Computed values

[r2SCAN+rVV10 with HSE06 band edges] orthorhombic YF3(010)/orthorhombic Sb2S3(100) interface: VBO (YF3 − Sb2S3) = -4.49 eV, CBO (YF3 − Sb2S3) = 4.04 eV
[r2SCAN+rVV10 with HSE06 band edges] rhombohedral CsICl2(01-12)/cubic SrTiO3(110) interface: VBO (CsICl2 − SrTiO3) = -0.113 eV, CBO (CsICl2 − SrTiO3) = -0.243 eV
[r2SCAN+rVV10 with HSE06 band edges] tetragonal Ba2ZrO4(001)/antiferroelectric PbZrO3(001) interface: VBO (Ba2ZrO4 − PbZrO3) = -0.552 eV, CBO (Ba2ZrO4 − PbZrO3) = 0.525 eV
[r2SCAN+rVV10 with HSE06 band edges] F-43m YNiBi(110) on P63/mmc MoTe2(0001): VBO (YNiBi − MoTe2) = 0.874 eV, CBO (YNiBi − MoTe2) = -0.115 eV
[r2SCAN+rVV10 with HSE06 band edges] hexagonal BeO(10-10)/rhombohedral InSe(0001) interface: VBO (BeO − InSe) = -2.87 eV, CBO (BeO − InSe) = 5.60 eV
[r2SCAN+rVV10 with HSE06 band edges] I41/a BaMoO4(101) on P63/mmc MoSe2(0001), fit 2: VBO (BaMoO4 − MoSe2) = -1.44 eV, CBO (BaMoO4 − MoSe2) = 2.68 eV
[r2SCAN+rVV10 with HSE06 band edges] tetragonal AlGaAs2(100) [zincblende (110)]/β-SiB3(110) interface: VBO (AlGaAs2 − SiB3) = 0.485 eV, CBO (AlGaAs2 − SiB3) = 0.0460 eV
[r2SCAN+rVV10 with HSE06 band edges] rhombohedral CuInO2(01-12)/trigonal MgBe2N2(0001) interface, lattice match 2: VBO (CuInO2 − MgBe2N2) = -0.220 eV, CBO (CuInO2 − MgBe2N2) = -3.96 eV
[r2SCAN+rVV10 with HSE06 band edges] tetragonal Bi2O2Te(101)/trigonal La2O3(0001) interface, lattice match 2: VBO (Bi2O2Te − La2O3) = 1.66 eV, CBO (Bi2O2Te − La2O3) = -3.41 eV
[r2SCAN+rVV10 with HSE06 band edges] R-3m GaGeTe(0001) on P3121 BiPO4(0001): VBO (GaGeTe − BiPO4) = 3.12 eV, CBO (GaGeTe − BiPO4) = -1.17 eV
[r2SCAN+rVV10 with HSE06 band edges] orthorhombic Sc2Te3(001)/cubic BeSe(110) interface: VBO (Sc2Te3 − BeSe) = 1.71 eV, CBO (Sc2Te3 − BeSe) = -1.30 eV
[r2SCAN+rVV10 with HSE06 band edges] trigonal Sm2O2S(0001)/tetragonal CuGaSe2(101) interface (remark: 4f levels left out): VBO (Sm2O2S − CuGaSe2) = -1.21 eV, CBO (Sm2O2S − CuGaSe2) = 1.35 eV
[r2SCAN+rVV10 with HSE06 band edges] Pnma LaFeO3(100) on F-43m ZnSe(110): VBO (LaFeO3 − ZnSe) = -1.81 eV, CBO (LaFeO3 − ZnSe) = -0.491 eV
[r2SCAN+rVV10 with HSE06 band edges] cubic BaO(100)/cubic Sc2O3(110) interface: VBO (BaO − Sc2O3) = 0.639 eV, CBO (BaO − Sc2O3) = -1.82 eV
[r2SCAN+rVV10 with HSE06 band edges] cubic CaTe(100)/hexagonal MoS2(0001) interface: VBO (CaTe − MoS2) = 0.834 eV, CBO (CaTe − MoS2) = 1.41 eV
[r2SCAN+rVV10 with HSE06 band edges] hexagonal CdS(10-10)/rhombohedral RbTmS2(10-14) interface, lattice match 4 (remark: 4f levels left out): VBO (CdS − RbTmS2) = -0.342 eV, CBO (CdS − RbTmS2) = -1.33 eV